HfPtGa [P-62c] by r2SCAN meta-GGA -> lattice constant a 7.128 angstrom, lattice parameter c 7.036 angstrom
wurtzite GaN, Co replacing Ga, 1-in-18 replacement by r2SCAN meta-GGA -> lattice constant a 3.183 angstrom, lattice parameter c 5.182 angstrom, mean dopant–neighbour distance over the 4 closest atoms 1.948 angstrom, change in cell volume per atom -0.042 %
CaSn2Te3 [Immm, orthorhombic] by HSE06 hybrid DFT -> lattice constant a 4.521 angstrom, lattice parameter b 6.357 angstrom, lattice parameter c 13.59 angstrom, theoretical density 5.616 g/cc, mean nearest-neighbour (NN) spacing 3.178 angstrom, minimum nearest-neighbour distance 3.178 angstrom
RuAl2 [I4/mmm, tetragonal], Sb replacing Ru, 1-in-9 replacement by r2SCAN meta-GGA (remark: doubtful) -> lattice constant a 3.212 angstrom, lattice parameter c 8.345 angstrom
InAlN2 [Pm, monoclinic], C replacing N (site 2 of 8), doped with 12.5% carbon by r2SCAN meta-GGA -> lattice constant a 7.953 angstrom, lattice parameter b 3.261 angstrom, lattice parameter c 8.017 angstrom, mean dopant–neighbour distance over the 4 closest atoms 2.123 angstrom, change in cell volume per atom 1.171 %
Cd3ZnS3Se [Amm2, orthorhombic], Au replacing Cd (next to 2 S and 2 Se), 1-in-12 replacement by r2SCAN meta-GGA -> lattice constant a 4.093 angstrom, lattice parameter b 8.273 angstrom, lattice parameter c 11.51 angstrom, mean dopant–neighbour distance over the 4 closest atoms 2.540 angstrom, change in cell volume per atom -1.121 %
Ag2CuSbSe4 [I-42m, tetragonal], Mg replacing Ag, 1-in-8 replacement by r2SCAN meta-GGA -> lattice constant a 5.805 angstrom, lattice parameter c 12.30 angstrom, mean dopant–neighbour distance over the 4 closest atoms 2.592 angstrom, change in cell volume per atom 0.526 %
Mo2Ge3 [C2/m, monoclinic] by r2SCAN meta-GGA -> lattice constant a 13.13 angstrom, lattice parameter b 3.195 angstrom, lattice parameter c 9.548 angstrom, theoretical density 8.040 g/cc, mean nearest-neighbour (NN) spacing 2.546 angstrom, lattice angle β of the conventional cell 122.3 degrees
Ag3Sn [Pm-3m, cubic], Li replacing Ag, 1-in-24 replacement by r2SCAN meta-GGA -> lattice constant a 4.220 angstrom, mean dopant–neighbour distance over the 12 closest atoms 2.970 angstrom, change in cell volume per atom -0.446 %
Nb5B2P [I4/mcm, tetragonal], Se replacing P, doped with 25% selenium by r2SCAN meta-GGA -> lattice constant a 6.217 angstrom, lattice parameter c 11.56 angstrom, mean dopant–neighbour distance over the 10 closest atoms 2.718 angstrom, change in cell volume per atom 0.657 %
Nb3CN2 [R32, rhombohedral], Ta replacing Nb (site 1 of 2), 1-in-24 replacement by r2SCAN meta-GGA -> lattice constant a 5.219 angstrom, lattice parameter c 16.49 angstrom, mean dopant–neighbour distance over the 6 closest atoms 2.204 angstrom, change in cell volume per atom -0.029 %
Zn2In3AlO8 [R-3m], Sn substituting for In, 1 in 6 by r2SCAN meta-GGA -> lattice constant a 6.242 angstrom, lattice parameter c 14.98 angstrom, mean dopant–neighbour distance over the 6 closest atoms 2.094 angstrom, change in cell volume per atom 1.186 %
Pd3Cu2In [C2/m, monoclinic], Mg replacing In, 1-in-6 replacement by r2SCAN meta-GGA -> lattice constant a 4.179 angstrom, lattice parameter b 12.54 angstrom, lattice parameter c 6.618 angstrom, mean dopant–neighbour distance over the 14 closest atoms 2.874 angstrom, change in cell volume per atom -0.691 %
InSbGeTe4, Zn replacing In in a sheet, 1-in-4 replacement by r2SCAN meta-GGA -> lattice constant a 4.245 angstrom, thickness excluding van der Waals radii 10.72 angstrom, mean dopant–neighbour distance over the 6 closest atoms 3.248 angstrom, relative change in area per atom -0.948 %
γ′-TaCo3, W replacing Ta, doped with 12.5% tungsten by r2SCAN meta-GGA -> lattice constant a 3.595 angstrom, mean dopant–neighbour distance over the 12 closest atoms 2.516 angstrom, change in cell volume per atom -0.465 %
WMo3S4Se2Te2 [P3m1] by r2SCAN+D3(BJ) -> lattice constant a 3.282 angstrom, lattice parameter c 25.98 angstrom
Fe8Pt3Ni [Pmmm, orthorhombic] by r2SCAN meta-GGA -> lattice constant a 3.544 angstrom, lattice parameter b 3.802 angstrom, lattice parameter c 11.54 angstrom
WAl5 [P6322], Fe substituting for Al (site 2 of 3), 1 in 40 by r2SCAN meta-GGA -> lattice constant a 4.858 angstrom, lattice parameter c 8.837 angstrom, mean dopant–neighbour distance over the 12 closest atoms 2.732 angstrom, change in cell volume per atom -0.371 %
HfTaC2 [R-3m, rhombohedral], vanadium replacing Ta, 1-in-7 replacement by r2SCAN meta-GGA -> lattice constant a 3.196 angstrom, lattice parameter c 15.73 angstrom, mean dopant–neighbour distance over the 6 closest atoms 2.216 angstrom, change in cell volume per atom -1.060 %
CoPdGe4 [R-3m, rhombohedral], Ru replacing Co, 1-in-4 replacement by r2SCAN meta-GGA -> lattice constant a 4.088 angstrom, lattice parameter c 20.60 angstrom, mean dopant–neighbour distance over the 8 closest atoms 2.526 angstrom, change in cell volume per atom 1.567 %
Mo3P [I-42m, tetragonal], Se replacing P, doped with 25% selenium by r2SCAN meta-GGA -> lattice constant a 9.849 angstrom, lattice parameter c 4.847 angstrom, mean dopant–neighbour distance over the 8 closest atoms 2.534 angstrom, change in cell volume per atom 1.644 %
Zr2Sn3S5Se5 [P3m1], I substituting for Se (site 5 of 5), 1 in 15 by r2SCAN+D3(BJ) -> lattice constant a 3.746 angstrom, lattice parameter c 30.49 angstrom, mean dopant–neighbour distance over the 3 closest atoms 3.012 angstrom, change in cell volume per atom 0.950 %
KLiCrO4 [I-4] by r2SCAN meta-GGA -> lattice constant a 5.537 angstrom, lattice parameter c 7.938 angstrom
Ir2Pt [I4/mmm, tetragonal] by r2SCAN meta-GGA -> lattice constant a 2.737 angstrom, lattice parameter c 11.69 angstrom
Zr8Ga4CN3 [P-3m1] by r2SCAN meta-GGA -> lattice constant a 3.287 angstrom, lattice parameter c 27.91 angstrom
V3Cu2 [I4/mmm] by r2SCAN meta-GGA -> lattice constant a 3.013 angstrom, lattice parameter c 13.82 angstrom, theoretical density 7.411 g/cc, mean nearest-neighbour (NN) spacing 2.516 angstrom, minimum nearest-neighbour distance 2.481 angstrom
SrTa4O11 [P6322], Na substituting for Ta (site 1 of 2), 1 in 8 by r2SCAN meta-GGA -> lattice constant a 6.369 angstrom, lattice parameter c 12.82 angstrom, mean dopant–neighbour distance over the 6 closest atoms 2.396 angstrom, change in cell volume per atom 7.306 %
Bi2Sb4SeTe8 [P3m1, trigonal] by r2SCAN+D3(BJ) -> lattice constant a 4.291 angstrom, lattice parameter c 30.76 angstrom
W2B [I4/mcm], Cr substituting for W, 1 in 16 by r2SCAN meta-GGA -> lattice constant a 5.543 angstrom, lattice parameter c 4.726 angstrom, mean dopant–neighbour distance over the 15 closest atoms 2.719 angstrom, change in cell volume per atom -1.342 %
YSc2AlO6 [R3], Si substituting for Al, 1 in 4 by r2SCAN meta-GGA -> lattice constant a 5.294 angstrom, lattice parameter c 14.14 angstrom, mean dopant–neighbour distance over the 6 closest atoms 1.838 angstrom, change in cell volume per atom -0.474 %
Ca2RhN2 [I4/mmm] by r2SCAN meta-GGA -> lattice constant a 3.582 angstrom, lattice parameter c 12.31 angstrom, theoretical density 4.437 g/cc, mean nearest-neighbour (NN) spacing 2.091 angstrom, minimum nearest-neighbour distance 1.857 angstrom
ZnSiN2 [I-42d, tetragonal] by r2SCAN meta-GGA -> lattice constant a 4.441 angstrom, lattice parameter c 8.299 angstrom